Simulation summary

## clean Re(0001), ordered monolayer of the amine C10H6F17N (R-NH2 → RNH2*, R = 1H,1H,2H,2H-perfluorodecyl), packing density 3.05 molecules/nm², 1 per supercell
BEEF-vdW on rev-vdW-DF2 geometries results
remark: this kind of calculation missed its lab check; such changes were mostly too negative
ΔWF upon coating: -1.69 eV

## free-standing ZrO$_2$ slab (parent phase: polar orthorhombic Pca21, orientation: (011), cation layers: 12), c as the polar axis, unpassivated
r²SCAN+rVV10 results
remark: not checked against measurements; it may have no barrier to the lower form; only metastable
distance between cation planes 7 and 8, counting from the positively polarised side: 1.758 Å
distance between cation planes 8 and 9, counting from the positively polarised side: 1.877 Å
distance between cation planes 9 and 10, counting from the positively polarised side: 1.689 Å
distance between cation planes 10 and 11, counting from the positively polarised side: 1.999 Å
distance between cation planes 11 and 12, counting from the positively polarised side: 1.488 Å

## HfZrO4 [Pc], Ta on Hf's site, polar orthorhombic phase, Hf and Zr in alternate (001) planes, charge 0, spin 1/2, about C1 symmetry, nucleus: Ta with 7 O at 2.03 to 2.27 Å, part of the defect and with the most spin
PBEsol on HSE06 geometries results
Voronoi spin population of the atom: 0.550 electrons

## loss of a C atom from CHC(C)CHCHC* to the Al-terminated Ni$_2$Al$_3$(10$\bar{1}$1) surface, leaving CHCCHCHC* + C*
rev-vdW-DF2 results
r‡(C–C), breaking bond: 2.02 Å
modulus of the imaginary harmonic frequency of the transition structure on a rigid slab: 303 1/cm
q$_{Bader}$(ads) at the TS: -6.23 e
ΔZPE‡ (forward): -0.07 eV

## bare Ni(100), etch step CF4(g) → CF3 (on 3 Ni) + F (on 2 Ni) (CF4 breaking its C-F bond), 0.96 nm² cell
RPBE//r²SCAN+rVV10 results
remark: not checked against measurements
energy barrier from the adsorbed state: 1.64 eV
saddle-point energy relative to the separated reactants: 1.80 eV
activation barrier in the reverse direction: 1.50 eV
maximum energy climb along the reaction path, from any state to a later one: 1.80 eV

## amorphous multicomponent oxide with In, Ga and Zn cations in a mole ratio of 1:3:2, O atom (bonded to 2 In and 1 Ga at 1.87 to 2.20 Å), defect-free, melt-quenched sample 8
LAK on r²SCAN geometries results
remark: such values missed their lab check; a learned potential made the glass
oxygen-17 quadrupolar coupling C_Q: 3.74 MHz

## adsorbate-free Ge(100) with buckled Ge-Ge dimers in a p(2×2) arrangement, N atom (bonded to 3 C, and to Ge of the surface) of intact adsorbed NMe3, surface coverage 0.78 nm⁻²
PBEsol ΔSCF on r²SCAN+rVV10 geometries results
remark: not checked against measurements
core-level N 1s binding-energy shift (relative to N bonded to 3 C in gaseous NMe3): 0.76 eV

## amorphous In-Ga-Zn oxide (In:Ga:Zn = 2:1:1), In atom (with a share of the trapped electrons; neighbours O at 2.12, 2.12, 2.22 and 2.51 Å; nearest metal In at 2.89 Å; 4.39 Å from the defect) at interstitial H (charge -1; as a hydroxyl; nearest metals Zn at 2.6 Å, In at 2.7 Å, In at 3.0 Å, In at 3.1 Å and In at 3.1 Å)
LAK ΔSCF on r²SCAN geometries results
remark: not checked against measurements; a learned potential made the glass; metals trap two of the electrons, and in HSE06 such forms are almost never as stable as charge +1; includes a lasting rearrangement of the glass; without the cell's charged background, about 0.2 eV higher per unit of positive charge
In 3d binding energy relative to the average for indium in the defect-free film: -0.49 eV

## hexagonal Ta$_5$N$_6$ [No. 193], C$_\text{i}$ migration, ground state C_N with the N atom pushed out, slow axis [001]
PBEsol + harmonic transition-state theory on rescaled r²SCAN geometries and vibrations results
remark: not checked against measurements; the real crystal is probably full of vacancies, unlike this ideal one; most of the impurity would be trapped at vacancies, so a measured diffusivity would be lower
base-10 logarithm of the diffusivity D (m²/s) at 100 °C: -56.0
base-10 logarithm of the diffusivity D (m²/s) at 400 °C: -33.7
base-10 logarithm of the diffusivity D (m²/s) at 800 °C: -23.4
effective activation energy of diffusivity, −k$_B$ d(ln D)/d(1/T), at 400 °C: 3.69 eV
common logarithm of the diffusion frequency factor D₀ in m²/s at 400 °C: -6.1

## Ir(CH$_2$CHCH$_2$)(CO)* → Ir(CO)* + CH$_2$CHCH$_2$* on Ir(100)
rev-vdW-DF2 results
stretched Ir-C bond length in the TS geometry (bond breaking): 3.20 Å
modulus of the imaginary harmonic frequency of the transition structure on a rigid slab: 168 1/cm
q$_{Bader}$(ads) at the TS: -0.20 e
ΔZPE‡ (forward): -0.02 eV

## Al(CH$_3$)$_2$Cl on the CH$_3$CH(CH$_3$)O-modified Al$_3$Ti(110) slab (aluminum termination, initial CH$_3$CH(CH$_3$)O surface density 3.6 per nm²), supercell area of 1.4 nm²
RPBE//rev-vdW-DF2 results
remark: the same calculation in rev-vdW-DF2 missed its lab check on clean surfaces; the layer rearranges into a higher form than its reference, and a lower one may exist; an adsorbed state may be short-lived
energy of adsorption (negative = exothermic): 0.75 eV

## an In dangling bond (backed by two P and one O) with added Cl near the interface of Al2O3 on In-terminated InP(001), 0.3 Å into the InP from interface 2, the lower cation-terminated (001) face of InP against Al2O3
HISS results
remark: one site in one model; shallow levels aren't counted; a lower structure may be missing; the passivant also bonds to other atoms
stable charge from the valence band maximum to the conduction band minimum of InP: 0.00 e

## F at the N site near the GaN(0001) interface with Al$_2$O$_3$ on top, 4.7 Å deep in GaN, interface 1, Ga-face (0001) GaN/Al$_2$O$_3$
DFT (r2SCAN) results
remark: one site in one model; shallow levels aren't counted
stable defect charge at E$_F$ − E$_V$ = 0, with E$_V$ that of GaN: 2 e
favored charge state under n-type-limit conditions, E$_F$ = E$_C$ of GaN: 0.00 e

## As dangling bond (backed by two Ga and one As) with Se in place of the As near the interface of Al2O3 on As-terminated GaAs(001), in GaAs, 1.2 Å from the lower As-terminated GaAs(001)/Al$_2$O$_3$ interface (no. 2)
hybrid DFT (HSE06) results
remark: one site in one model; not checked against measurements
passivation reaction energy (negative if exothermic) exchanging atoms with trigonal Se and grey As (Fermi level at mid-gap of GaAs): -0.32 eV

## amorphous InGaO_x (In/Ga = 1/5), O atom (bonded to 1 In and 2 Ga; 2.56 Å from the defect) at an O vacancy (charge 0; the missing O was bonded to 1 In and 2 Ga; nearest metals Ga at 1.3 Å, Ga at 1.4 Å, In at 2.6 Å, Ga at 3.3 Å and In at 3.7 Å)
DFT (r2SCAN) results
remark: such values missed their lab check; a learned potential made the glass
oxygen-17 quadrupolar coupling C_Q: 5.85 MHz
asymmetry parameter η of the electric field gradient tensor: 0.79

## Si(100)-(2×1), with one NH2 and one H on each dimer, and every NH2 on the same side of the row, band of the twist of NH2 bonded to Hf and Si (one mode per cell) at the reacting site after the step N-H* + Hf(NEtMe)4 → N-Hf(NEtMe)3* + HNEtMe, 1.2 nm² cell
r²SCAN+rVV10 results
remark: the product may have lower forms
portion of the band attributable to the stated motion: 78 %

## Cl substituting for Si at the metastable form of the coincidence interface of C54 TiSi2(001) with N-terminated TiN(111), solute coverage of one atom per 1.38 nm², surface unit cells matched 7:19, relative rotation 4.2°, -3.1% and -3.6% strain on TiN, a < b < c setting
DFT (PBEsol) results
remark: the same calculation in r2SCAN missed its lab check; an idealized interface, with no sites tried inside the TiN; the clean interface may be only metastable; the fracture surfaces are metastable; the conductor would break within itself first
free-surface minus interface segregation energy per solute atom (Rice-Wang, negative = embrittling), with the solute on the TiSi$_2$ fracture surface: -2.86 eV

## clean Ru(0001), band of the C-H stretch of CH bonded to two C and two Ru (one mode per cell) at the reacting site after the step RuCp2 → Ru(C5H5)* + C5H5*, 1.0 nm² surface cell
r²SCAN+rVV10 results
remark: not checked against measurements; the product may have lower forms
IR intensity per cell with the field normal to the surface: 0.0 km/mol

## tetragonal WSi$_2$ [No. 139], vacancy-mediated Hf diffusion, substituting for W, as a complex with a vacant W site
PBEsol on r²SCAN geometries results
remark: the same calculation in r2SCAN missed its lab check; may not be converged with the cell's size; an upper bound
diffusion activation energy at constant vacancy concentration: 6.72 eV

## 2H-WSe2 (P63/mmc) with P on 2.08% of the Se sites (6.7×10²⁰ cm⁻³), bulk layered crystal, periodic array of neutral dopants, at the undoped r2SCAN+rVV10 lattice, no spin-orbit coupling
HSE06 on r²SCAN+rVV10 geometries results
remark: this method missed its lab check; the sampled k-points may miss some valleys
hole optical mass in the jellium-doped pure host at equal carrier density: 0.757 mₑ
unscreened plasma energy of the undoped host at the same hole concentration with a jellium background: 1.11 eV

## amorphous form of Ga$_2$O$_3$, Ga atom (with a share of the trapped electrons; neighbours O at 1.89, 1.96, 1.97 and 2.17 Å; nearest metal Ga at 2.78 Å; 1.66 Å from the defect) at an O vacancy (charge 0; the missing O was bonded to 3 Ga; nearest metals Ga at 1.4 Å, Ga at 1.7 Å, Ga at 2.5 Å, Ga at 3.3 Å and Ga at 3.4 Å)
r²SCAN ΔSCF results
remark: not checked against measurements; a learned potential made the glass
Ga 2p binding energy relative to the average for gallium in the defect-free film: -0.07 eV

## orthorhombic HfO$_2$ [No. 29], Ti substitutional on Hf, charge -2, spin 1, about C1 symmetry, nucleus: Hf with 7 O at 2.06 to 2.23 Å, 3.38 Å from the atom with the most spin
hybrid DFT (HSE06) results
remark: the electron may be partly the host's own
Voronoi spin population of the atom: 0.009 electrons
integrated d spin density inside the atomic PAW sphere: 0.008 electrons

## amorphous GaZnO_x (Ga/Zn = 1/1), Zn atom (with a share of the trapped electrons; neighbours O at 1.93, 2.10 and 2.25 Å; nearest metal Ga at 2.35 Å; 5.42 Å from the defect) at interstitial H (charge -1; as a hydroxyl; nearest metals Zn at 2.5 Å, Ga at 2.6 Å, Ga at 2.6 Å, Zn at 2.7 Å and Zn at 2.9 Å)
HSE06 ΔSCF on r²SCAN geometries results
remark: not checked against measurements; a learned potential made the glass; metals trap two of the electrons; without the cell's charged background, about 0.2 eV higher per unit of positive charge
Zn 2p binding energy relative to the average for zinc in the defect-free film: -0.04 eV

## (101)-oriented alpha-cristobalite SiO$_2$ with 4.9 Q3 Si-OH surface sites per nm², band of the antisymmetric deformation of CH3 bonded to Si (6 modes per cell) at the reacting site before the step O-SiMe3* + ZnEt2 → O-ZnEt* + SiMe3Et (earlier: SiMe3(NMe2) binds at O-H and loses NMe2 as HNMe2), 1.6 nm² surface cell
r²SCAN+rVV10 results
remark: such values missed their lab check in r2SCAN+rVV10
lowest harmonic normal-mode frequency within the band: 1434 1/cm
highest harmonic frequency in the band: 1465 1/cm
harmonic vibrational frequency for an electric field normal to the surface: 1460 1/cm
harmonic frequency for in-plane polarization: 1449 1/cm

## Al3Sc [Pm-3m], free-standing 2.53 nm diameter [100] nanowire, 120 atoms per repeat, as Al90Sc30, 300 K, current along the wire
DFT (r2SCAN) results
remark: not checked against measurements
ballistic Landauer conductance: 23.4 G₀
conductance per unit cross-section in the ballistic limit: 0.362 ×10¹⁵ S/m²
ballistic conductance per area normalized to the bulk value: 0.622
relative conductivity σ/σ$_{bulk}$ (constant-τ approximation, same τ for both): 0.368

## O_3≡Si• defect near the SiO$_2$/Si(001) interface (model 4), 3.8 Å into the amorphous SiO2 from interface 1, total charge +1, reaction: Si-H + H on an anion → bare Si + H2
HISS results
remark: one path at one site in one model; the bonds that change differ from those named; the reactants have a lower arrangement; the same calculation in HSE06 missed its lab check
E(initial) w.r.t. isolated neutral DB + gas-phase H$_2$ + hole at E$_{VBM}$(Si): -1.19 eV

## hexagonal Ti$_5$Si$_3$ [No. 193], vacancy-mediated In diffusion, substituting for Ti, as a complex with a vacant Ti site
PBEsol on r²SCAN geometries results
remark: the same calculation in r2SCAN missed its lab check; an upper bound
diffusion activation energy at constant vacancy concentration: 2.41 eV

## elementary step CoCl$_2$* + SiCl$_3$* → CoCl* + SiCl$_4$* on Co/Si-terminated CoSi$_2$(110)
rev-vdW-DF2 results
remark: the saddle is only one stage's, and another may be higher; a much lower path may exist; DFT didn't follow the whole path
stretched Co-Cl bond length in the TS geometry (bond breaking): 2.15 Å
transition-state Cl–Si distance for the bond being formed: 2.84 Å
modulus of the imaginary harmonic frequency of the transition structure on a rigid slab: 41 1/cm
q$_{Bader}$(ads) at the TS: -1.01 e
ΔZPE‡ (forward): -0.03 eV

## α-Al$_2$O$_3$, complex of a C substitutional on O and a Zr substitutional on Al, C1-symmetric defect with net charge +1
PBEsol at r²SCAN's lattice results
defect bond length d_C-O from a single-k-point calculation in the 80-site supercell: 1.641 Å

## zinc-blende GaP [F-43m], Nb on Ga's site, in its lowest form at each charge
hybrid DFT (HSE06) results
remark: the spin is unsure; a charge isn't stable at this strain; not checked against measurements
ε(0/-1) − E$_{VBM}$ at +2% (001) biaxial strain, lowest-energy orientation: 1.965 eV

## cubic Y2O3 [Ia-3], Al on Y's site next to Zr on Y's site, charge 0, spin 1/2, on the Y site with 6 O at a mean 2.28 Å and the Y site with 6 O at a mean 2.28 Å, about C1 symmetry, nucleus: O with 1 Al at 1.83 Å and 3 Y at 2.40 to 2.46 Å, 2.42 Å from the atom with the most spin
r²SCAN on HSE06 geometries results
remark: in a test radical the isotropic part was over 25% off the all-electron value
¹⁷O hyperfine coupling (A$_{xx}$ + A$_{yy}$ + A$_{zz}$)/3: -22.9 MHz
¹⁷O anisotropic hfi parameter (A∥ − a)/2: -2.09 MHz

## the gas-phase oxidative addition Ni(CO)3 + HF → NiHF(CO)3
transition-state theory with Eckart tunneling on r²SCAN-D4//ωB97X-D3(BJ) results
remark: the same calculation in ωB97M-V missed its lab check on rates; may be far slower at low pressure
log10(k$_∞$/cm³ molecule⁻¹ s⁻¹) at 100 °C: -31.4
log10(k$_∞$/cm³ molecule⁻¹ s⁻¹) at 200 °C: -27.3
log10(k$_∞$/cm³ molecule⁻¹ s⁻¹) at 300 °C: -24.7
log10(k$_∞$/cm³ molecule⁻¹ s⁻¹) at 400 °C: -22.8